When the monoclinic scandium sesquisulfide (010) surface (space group #15) (21.7 Å thick) is calculated with N12, the ionization potential (IP) is 5.53 eV.
We ran r2SCAN on the tetragonal Na5HCl4 (100) surface (space group #139) (5.9 Å thick) and found that its ionization potential (IP) is 4.82 eV.
When the (11-20) surface of CsInBiH (space group P3m1) (7.1 Å film) is calculated with r2SCAN, the ionization potential (IP) is 3.68 eV.
When the rhombohedral LaCsTe2 (11-20) surface (space group #166) (7.0 Å thick) is calculated with r2SCAN, the ionization potential (IP) is 4.04 eV.
When the orthorhombic GaIn4As2Sb3 (100) surface (space group #44) (4.4 Å thick) is calculated with LDA, the ionization potential (IP) is 4.98 eV.
When the thortveitite-type cobalt(II) pyrophosphate (110) surface (15.0 Å thick) is calculated with HSE12, the ionization potential (IP) is 8.22 eV.
We ran HSE06 on the orthorhombic gallium orthoarsenate (110) surface (space group #20) (5.0 Å thick) and found that its ionization potential (IP) is 9.53 eV.
We ran PBEsol on the (010) surface of Ba2SeTe (space group Pmmn) (6.8 Å film) and found that its ionization potential (IP) is 4.19 eV.
When the rhombohedral HgCaO2 (11-20) surface (space group #166) (7.1 Å thick) is calculated with HSE06, the ionization potential (IP) is 5.88 eV.
We ran r2SCAN on substitutional Bi on the Se site in a sheet of Sn2S3Se (site fraction 1/6) (remark: doubtful) and found that its ionization potential (IP) is 6.21 eV.
We ran HSE06 on the rhombohedral BiSrO3 (11-20) surface (space group #148) (12.2 Å thick) and found that its ionization potential (IP) is 5.63 eV.
We ran LDA on the (11-20) surface of PbSnSe2 (space group R-3m) (6.4 Å film) and found that its ionization potential (IP) is 4.43 eV.
We ran rVV10 on a sheet of Y2O2BrI (space group P4mm) (1 layer) (remark: doubtful) and found that its ionization potential (IP) is 6.28 eV.
When the (110) surface of Cu2SiSeTe2 (space group Cmc21) (12.1 Å film) is calculated with LAK, the ionization potential (IP) is 4.90 eV.
We ran optPBE-vdW on the tetragonal Li2RbF3 (100) surface (space group #139) (7.7 Å thick) and found that its ionization potential (IP) is 7.02 eV.
When the tetragonal MoNaKO2F4 (100) surface (space group #129) (12.0 Å thick) is calculated with r2SCAN (remark: doubtful: the cells may differ in a second way, such as a distortion that only some of them made, so their differences needn't come from the stated change), the ionization potential (IP) is 7.40 eV.